Computed values

1. TiRh4Zn2Ge (P4/mmm, #123), neutral V_Zn (site 1 of 2), 32-atom cell, from the pure elements: N12 (remark: doubtful: it includes the strain energy of another functional's geometry) formation energy 1.17 eV
2. Ca2ZnO3 (Immm, #71), neutral V_O (site 2 of 2), 30-atom cell, from the pure elements: r2SCAN meta-GGA formation energy 5.73 eV
3. Zr5TiN6 (P-3m1, #164), neutral V_N (site 1 of 3), 36-atom cell, from the pure elements: GGA-PBEsol formation energy 3.40 eV
4. Mn4Co3 (R-3, #148), neutral Mn_Co, 28-atom cell, Co-rich: GGA-PBEsol (remark: doubtful) formation energy 0.08 eV
5. MgAu6Zn5 (C2/m, #12), neutral V_Zn (site 3 of 3), 24-atom cell, from the pure elements: r2SCAN meta-GGA formation energy 0.63 eV
6. Na2GeHfSe4 (P2/m, #10), neutral Hf_Na (site 1 of 2), 32-atom cell, from the pure elements: HSE06 hybrid DFT (remark: doubtful: it includes the strain energy of another functional's geometry) formation energy 1.90 eV
7. Co5Se8 (I-4m2, #119), neutral V_Se (3-fold site), 26-atom cell, Co-rich: r2SCAN meta-GGA formation energy 1.62 eV
8. AgCu2 (I4/mmm, #139), neutral Ag_Cu, 27-atom cell, Cu-rich: DFT-LDA (remark: doubtful: it includes the strain energy of another functional's geometry) formation energy -0.55 eV
9. SrRh6SiAs3 (P-6m2, #187), neutral As_i, 33-atom cell, from the pure elements: HSE06 hybrid DFT (remark: doubtful: it includes the strain energy of another functional's geometry) formation energy 4.10 eV
10. ScRh3B2 (P6/mmm, #191), neutral V_Sc, 36-atom cell, from the pure elements: GGA-PBEsol formation energy 3.97 eV
11. Si11C3 (Cm, #8), neutral H_i, 42-atom cell, C-rich: HSE06 hybrid DFT (remark: doubtful: it includes the strain energy of another functional's geometry) formation energy 0.27 eV
12. LaPtGe2 (P21/m, #11), neutral V_La, 32-atom cell, from the pure elements: r2SCAN meta-GGA (remark: doubtful) formation energy 4.71 eV
13. Pd5ZnP (P4/mmm), neutral P-on-Zn antisite, 28-atom cell, from the pure elements: HSE06 hybrid DFT (remark: doubtful: it includes the strain energy of another functional's geometry) formation energy 0.45 eV
14. KCr5S8 (C2/m, #12), neutral V_S (site 1 of 4), 28-atom cell, from the pure elements: HSE06 hybrid DFT (remark: not the ground state; doubtful: it includes the strain energy of another functional's geometry) formation energy 3.01 eV
15. CuIn2S2Se2 (C2, #5), neutral Se_Cu, 35-atom cell, from the pure elements: GGA-PBEsol formation energy 1.18 eV
16. TaSn3SSe7 (Pm, #6), neutral V_Se (site 3 of 7), 24-atom cell, from the pure elements: SevenNet-l3i5 (machine-learned potential) (remark: doubtful: it includes the strain energy of another functional's geometry) formation energy 0.90 eV
17. Hf2Ti2Al3 (Cmmm), neutral Al-on-Ti antisite, 28-atom cell, from the pure elements: HSE06 hybrid DFT (remark: doubtful: it includes the strain energy of another functional's geometry) formation energy 0.71 eV
18. Mg2Pd4AuBi (R-3m), neutral Mg-on-Bi antisite, 32-atom cell, from the pure elements: HSE06 hybrid DFT (remark: doubtful: it includes the strain energy of another functional's geometry) formation energy -0.79 eV
19. Mg2RhBiO6 (R3, #146), neutral Mg_i, 40-atom cell, from the pure elements: GGA-PBEsol formation energy -3.16 eV
20. ordered Ge0.5Si0.5O2 (P-421m, #113), neutral O_i, 24-atom cell, from the pure elements: r2SCAN meta-GGA formation energy 4.59 eV
21. Mg2GaAl3O8 (R3m, #160), neutral Mg_Al, 56-atom cell, from the pure elements: GGA-PBEsol formation energy 3.61 eV
22. IrPdZnSn (I-4m2, #119), neutral V_Sn, 32-atom cell, from the pure elements: HSE06 hybrid DFT (remark: doubtful: it includes the strain energy of another functional's geometry) formation energy 1.75 eV
23. Ti4Ir3 (P-1, #2), neutral V_Ir (site 3 of 3), 28-atom cell, Ti-rich: r²SCAN+SOC (remark: doubtful: it includes the strain energy of another functional's geometry) formation energy 0.25 eV
24. SrTcO3 (Imma, #74), neutral V_Sr, 30-atom cell, from the pure elements: SCAN (remark: doubtful: it includes the strain energy of another functional's geometry) formation energy 4.59 eV
25. Nb3Ru7Ir2 (P-4m2), neutral Ru vacancy (site 4 of 4), 48-atom cell, from the pure elements: r²SCAN+D3(BJ)-ATM formation energy 2.49 eV
26. Ba2MgCu2 (P4/mbm, #127), neutral V_Cu, 40-atom cell, from the pure elements: r2SCAN meta-GGA (remark: doubtful: the cells may differ in a second way, such as a distortion that only some of them made, so their differences needn't come from the stated change) formation energy -0.35 eV
27. AuCuInSn3 (P3m1, #156), neutral V_Au (next to 1 Au, 1 Cu and 6 Sn), 36-atom cell, from the pure elements: PET-OMAD-S (machine-learned potential) formation energy 0.73 eV
28. Ge5Si7 (Pm, #6), neutral V_Ge (site 2 of 5), 24-atom cell, Si-rich: vdW-DF3-opt1 (remark: doubtful: it includes the strain energy of another functional's geometry) formation energy 2.52 eV
29. In2Al6As3Sb5 (R3m), neutral As-on-Sb antisite (site 3 of 5), 48-atom cell, from the pure elements: HSE06 hybrid DFT (remark: doubtful: it includes the strain energy of another functional's geometry) formation energy -0.51 eV
30. VTiTaO6 (P42nm, #102), neutral antisite vanadium on the Ti sublattice, 36-atom cell, from the pure elements: HSE06 hybrid DFT (remark: doubtful: it includes the strain energy of another functional's geometry) formation energy 2.15 eV
31. In2Ga3AlSb6 (Pm, #6), neutral V_Ga (site 2 of 3), 24-atom cell, from the pure elements: SCAN+rVV10 (remark: doubtful: it includes the strain energy of another functional's geometry) formation energy 2.30 eV
32. RbCdGeAs2 (P-1, #2), neutral Xe_i, 40-atom cell, from the pure elements: PET-OMat-S+D3(BJ) (machine-learned potential) formation energy 2.96 eV